DFT results

With transition-state theory on r²SCAN+rVV10, we obtain for the reaction RuO4 → RuO3* + O* at a full inhibitor layer of bis(dimethylamino)dimethylsilane (bound by SiMe2(NMe2)2 → SiC4H12N* + C2H6N*; 1.1 per nm²), less one molecule per cell, on clean TiN(100) surface (1.78 nm² cell, gas at 10 Pa) (remark: not checked against measurements; from a constrained structure, not a true saddle; its electronic state is in doubt; other bonds change too; with estimated vibrations) a common logarithm of the rate coefficient for the reverse process (per second) at 250 °C of -3.0 and a log10 of the reactive uptake coefficient at 250 °C of 0.0.
With HISS, we obtain for H interstitial in 1:4:1 (In:Ga:Zn) amorphous In-Ga-Zn oxide (remark: a learned potential made the glass; not checked against measurements; in r2SCAN it would probably ionise first at some sites; a larger cell would probably lower r2SCAN's barrier at some sites) a site-to-site standard deviation of the minimum single-hop barrier from metal-bound H to a hydroxyl, q = -1 of 0.48 eV.
With PBE0-D3(BJ)//ωB97X-D3(BJ), we obtain for the VO2 + F⁻ channel of DEA to gaseous VO2F (remark: not checked against measurements) a reaction threshold energy from thermochemistry at 0 K of 2.27 eV.
With PBE0-D3(BJ)//ωB97X-D3(BJ), we obtain for the gas-phase dissociation iPr-fmd → (CH3)2CHNCHN + iPr (parent molecule: the neutral radical of the N,N'-diisopropylformamidinato ligand) (remark: not checked against measurements) a bond dissociation energy at 0 K of 3.14 eV.
With transition-state theory on r²SCAN+rVV10, we obtain for the reaction C4H9S* + H2O → BuSH + OH* at a full inhibitor layer of butanethiol (bound by BuSH → C4H9S* + ½ H2; 5.9 per nm²) on clean molybdenum (110) surface (1.54 nm² cell, gas at 10 Pa) (remark: this method missed its lab check on layers' densities and losses) an Arrhenius-form activation energy for release of the gaseous product from the surface at 250 °C of 1.28 eV, a base-10 logarithm of the Arrhenius A factor for release of the gaseous product from the surface, in s⁻¹, at 250 °C of 19.4 and a common logarithm of k_des in s⁻¹ for the volatile product at 250 °C of 7.1.
Calculations on a W(Hf) center in m-HfO2 (charge 0, spin 1, about C1 symmetry, nucleus: Hf with 7 O at 2.04 to 2.25 Å, 3.41 Å from the atom with the most spin, mean of 2 alike) with HSE06 hybrid DFT (remark: hardly checked against measurements for such a metal; the isotropic part lacks core polarization) yield a principal component of A(¹⁷⁷Hf) with the smallest absolute value of 7.92 MHz, a ¹⁷⁷Hf principal hyperfine coupling constant (middle by magnitude) of 8.40 MHz and a ¹⁷⁷Hf principal hyperfine coupling constant (largest in magnitude) of 9.01 MHz.
With r²SCAN+rVV10, we obtain for the reaction Si2H6(g) + H* → SiH3* + SiH4(g) (exchange with a surface group; the molecule's Si atom gives one of its own H atoms to the leaving group, and takes the surface's) at a surface Si atom that is rebonded to a step on H-terminated Si(001)-(2×1) with rebonded SB steps (4.73 nm² cell) a lower bound on ν_imag at the transition state of 47 cm⁻¹.
With LAK on r²SCAN geometries, we obtain for an O atom (neighbours Zn at 1.99 Å (which has 4 O), Zn at 2.06 Å (5 O), In at 2.10 Å (5 O), In at 2.19 Å (4 O); 3.26 Å from the defect) at an O vacancy (charge +1; the missing O was bonded to 2 In and 2 Zn; nearest metals In at 2.0 Å, Zn at 2.1 Å, In at 2.5 Å, Zn at 2.6 Å and Zn at 3.4 Å) in non-crystalline In-Zn oxide of metal composition In:Zn = 1:5 (remark: a learned potential made the glass; it may ionize in a larger cell; this form is never the stable one in HSE06) an atomic s spin population ρs in the PAW sphere of 0.009 electrons and a np↑ − np↓ within the atomic PAW sphere of 0.056 electrons.